Computed values

Al substituting for Si at the coincidence interface of C54 TiSi2(001) with N-terminated wurtzite AlN(000-1), one solute atom per 0.79 nm², matched at 4:9 surface cells, rotated by 0.1°, AlN strained by 2.5% and 1.9%, with a the shortest axis and c the longest
functional: RPBE
remark: not checked against measurements; an idealized interface, with no sites tried inside the AlN
segregation energy from a substitutional site in bulk TiSi2 (negative if bound) (most stable site): -0.81 eV

As substituting for Si at the coincidence interface of C54 TiSi2(001) with N-terminated TiN(111), one solute atom per 1.38 nm², matched at 7:19 surface cells, rotated by 4.2°, TiN strained by -3.1% and -3.6%, with a the shortest axis and c the longest
functional: DFT (r2SCAN)
remark: not checked against measurements; an idealized interface, with no sites tried inside the TiN
segregation energy from a substitutional site in bulk TiSi2 (negative if bound) (most stable site): -0.26 eV